Simulation summary

Calculations on zinc blende ZnO with Na on 8.33% of the cation sites and Al on 8.33% of the cation sites (stress-free, one quasi-random Zn40Na4Al4O48 cell) with r2SCAN+rVV10 yield a mean qB(Zn) of 1.28 e, a mean qB(Al) of 2.56 e, a mean qB(Na) of 0.85 e and a mean qB(O) of -1.35 e.

Calculations on layered hexagonal (held flat) ZnO with Li on 4.17% of the cation sites and compensating vacancies on 2.08% of the O sites (stress-free, one quasi-random Zn46Li2O47 cell) with r2SCAN+rVV10 yield a mean qB(Zn) of 1.30 e, a mean qB(Li) of 0.90 e and a mean qB(O) of -1.32 e.

With r2SCAN+rVV10, we obtain for sphalerite-structure ZnO:(Na,Sc) with 25 at.% Na and 25 at.% Sc relative to all cations (stress-free, one quasi-random Zn24Na12Sc12O48 cell) a mean qB(Zn) of 1.26 e, a mean qB(Sc) of 2.00 e, a mean qB(Na) of 0.85 e and a mean qB(O) of -1.34 e.